Computed values

cubic aluminum arsenide (111)B/cubic aluminum phosphide (111)A interface, coincidence cell 4 by r²SCAN+rVV10 with HSE06 band edges (remark: not checked against measurements) → valence offset (film less substrate) 0.71 eV, conduction offset (film less substrate) 0.42 eV
Be substituting for Al or Ga at the Al0.25Ga0.75As/GaAs(001) interface, 0.78 x 10^14 cm^-2 by r2SCAN → segregation energy (from the interior of GaAs) 0.03 eV, segregation energy (from the interior of Al0.25Ga0.75As) -0.05 eV
thallium (10-10) contact to 1L-WSSe (Se side down) by r²SCAN+rVV10 → unrelaxed work of separation 0.384 J/m², spacing 3.137 Å, work function of the contact 3.647 eV, change of vacuum level on adding the sheet 0.962 eV
film of Zr5Ge3 on F-terminated diamond (111) by r2SCAN → interface energy -3.97 J/m²